Computed values

Crystal  Space group  System  Functional  Remark  WF [eV]
VW2GeSi5 (110) surface  I4mm, #107  9.0 Å slab  HSE  -  4.27
BaRh2Sb (11-20) surface  R-3m, #166  6.7 Å slab  r²SCAN  -  3.41
GaAl2BN4 (100) surface  I-4, #82  6.3 Å slab  GGA-PBEsol  doubtful: a missing or small moment may come from starting with too little spin, or none  5.86
Rh3NiGa2 (11-20) surface  P-3m1, #164  6.3 Å slab  GGA-PBEsol  -  4.95
NaNiO2 (100) surface  Pmmn, #59  7.0 Å slab  r²SCAN  -  4.13
Ba3O2  I41md  (110) surface, 8.2 Å film  TM  -  2.02
CoAgCu2 (11-20) surface  R3m, #160  3.9 Å slab  GGA-PBEsol  -  4.47
Rh6Zn5B (001) surface  Immm, #71  12.2 Å slab  GGA-PBEsol  -  4.76
Y2FeGa6  Fm-3m  (111) surface, 19.8 Å film  GGA-PBEsol  -  4.22
FePd2O6  -  nickel substitutional on palladium (NiPd) in a sheet, sublattice concentration 1/8  PBEsol+SOC  -  6.97
Pd2NiAu (10-10) surface  R-3m, #166  5.6 Å slab  GGA-PBEsol  -  5.10
SrCa2Al  -  (110) film, about 8 Å thick (on the ordered crystal's own axes), with Sc for the outermost Ca  rMS-RPBEl  -  2.88
Zr4NS  -  (110) film, t_film ≈ 8 Å, surface ∥ parent {100}_tet, Te replacing the outermost S  HSE  -  3.21
TiNbMo2N4 (11-20) surface  P-6m2, #187  5.7 Å slab  GGA-PBEsol  -  3.67
LaTaGe  -  (100) film, about 8 Å thick (on the ordered crystal's own axes), with Y for the outermost La  HISS  doubtful: this k-mesh is coarse for a metal  3.91
ZrNi2Al5 (100) surface  I4/mmm, #139  8.0 Å slab  GGA-PBEsol  -  4.44